DFT results

crystal, symmetry, case, method, workfunction [eV], experiment
ordered Ta0.5Nb0.5C, R-3m, "(11-20) surface, film 4.8 angstroms in thickness", DFT (PBE), 4.08, -
VWSi4, Cmmm, "(010) surface, 3.9 Å film", optB88-vdW, 4.54, -
NbP, I4_1md, "(110) surface, film 8.2 angstroms in thickness", DFT (PBEsol), 4.01, -
Sc3CoC4, Immm, "(100) surface, 3.4 Å film", DFT (PBEsol), 3.17, -
Co, Fd-3m, "(001) surface, film 7.6 angstroms in thickness", DFT (PBEsol), 3.58, Co (P63/mmc): work function = 5 eV (approximate mid-value of reported values)
CuAu-type LiBi, -, "(110) surface, film 14.2 angstroms in thickness", DFT (r2SCAN), 3.82, -
Ni, Fm-3m, "(111) surface, film 4.0 angstroms in thickness", DFT (PBE), 5.07, "work function = 5.35 eV (fcc, single crystal, (111) face, photoemission)"
delta′-NbN, P63/mmc, "(10-10) surface, 7.8 Å film", DFT (LDA), 3.37, NbN (phase not stated): work function = 3.92 eV